First-principles data

trigonal F₆PdRu (P312); MACE-MPA-0 (machine-learned potential); bulk modulus K: 42 GPa
orthorhombic AlHg₂RbTe₄ (I222); DFT (LDA); V/N: 33.8 A^3/atom
wurtzite manganese(II) telluride (P6₃mc), -1% biaxial strain in the (10-10) plane; DFT (LDA) (remark: not the ground state); DOS within ~0.2 eV of EF: 0.753 states/eV per atom; mean magnitude of the group velocity on the Fermi surface: 1.454 10⁵ m/s; DOS spin polarization near EF: -68.46 %; largest atomic spin magnetic moment: 4.165 μ_B; vs lab value: unstrained MnTe (NiAs type, P63/mmc): ordered moment 5 μB (for Mn)
tetragonal cadmium silicon phosphide (P4̄m2); BLYP; V/N: 23.2 A^3/atom
tetragonal Fe₂MnNb₃ (P4/mmm); rSCAN; DOS within ~0.2 eV of EF: 0.638 states/eV per atom; DOS spin polarization near EF: 37.42 %; largest atomic spin magnetic moment: 1.817 μ_B
tetragonal Ag₄Bi₃Cd₄Sb (I4mm); DFT-PBEsol (remark: without LO-TO splitting); ω_max(Γ): 130 cm-1
VWMoSe6 (P3m1); r2SCAN+rVV10; net spin moment: 0.11 Bohr magnetons per atom
orthorhombic rubidium tetrafluoromanganate(II) (Fmmm); DFT-HSE06; largest atomic spin magnetic moment: 4.620 μ_B
rhombohedral CHf₂Mg (R3m); SevenNet-0 (machine-learned potential); V/N: 18.6 A^3/atom
cubic Cu₃Mg (Pm3̄m); EAM (force field); longitudinal sound speed in the polycrystalline material: 4.647 km/s; polycrystalline shear wave velocity: 1.970 km/s; Debye temperature (elastic): 270.0 K
NbPt4Se8Te2 (P3m1); rVV10; V/N: 23.3 A^3/atom
rhombohedral Al₃As₇B₂In₂ (R3m), -3% biaxial strain in the (0001) plane, other dimensions held; DFT-HSE06; calculated Eg^dir: 0.224 eV
CdO (Fm-3m); DFT-HSE06; calculated E_gap: 0.90 eV; vs lab value: optical gap 2.1 eV (mostly optical gaps, may exceed electronic gap)
monoclinic AlO₄W (C2/m); DFT-r2SCAN; V/N: 10.1 A^3/atom
orthorhombic Au₂BaLi₂Mg₆ (Amm2); DFT-r2SCAN; V/N: 23.4 A^3/atom
rhombohedral Lu₂SeSn (R3̄m); PET-OMat-S (machine-learned potential); elastic stiffness constant C44: 49.83 GPa; Poisson's ratio (Voigt–Reuss–Hill average): 0.340; longitudinal sound speed in the polycrystalline material: 3.252 km/s; polycrystalline shear wave velocity: 1.603 km/s; Debye temperature (elastic): 181.4 K
tetragonal Li₂MgPbS₄ (I4̄2m); DFT-PBEsol; lowest zone-center optical phonon frequency (negative if imaginary): 89.45 cm-1
tetragonal GaMn₂Ru (P4/mmm), at 2 GPa; DFT-r2SCAN; V/N: 13.6 A^3/atom
cubic AgAlHfPd (F4̄3m); SCAN; formation energy from the elements: -0.58 eV/atom
rhombohedral CsI₅In₄ (R3̄m); WC; me*: 0.35 m_e
trigonal Ag₃Cu₄Sn₃ (P3m1), on the lattice of Cu4In3Sn3; DFT-r2SCAN; reflectance at 589 nm: 81.16 %; real refractive index (589 nm): 1.136; imaginary part of the refractive index at 589 nm: 4.422; real refractive index (193 nm): 0.742; imaginary part of the refractive index at 193 nm: 1.630
tetragonal molybdenum (I4/mmm); DFT (LDA) (remark: doubtful: the cell is unstable against strain in DFT); elastic stiffness constant C11: 403.4 GPa; elastic stiffness constant C12: 247.9 GPa; elastic stiffness constant C13: 197.5 GPa; elastic stiffness constant C33: 363.6 GPa; elastic stiffness constant C44: 38.84 GPa
SrAu2B2 (Fddd); DFT-r2SCAN; V/N: 17.3 A^3/atom
tetragonal AuH₆LiRb₂ (I4/mmm), +1% uniaxial strain along [100]; DFT-r2SCAN; strain energy Es: 0.072 meV per atom; applied uniaxial stress (σ > 0 for tension): 0.261 GPa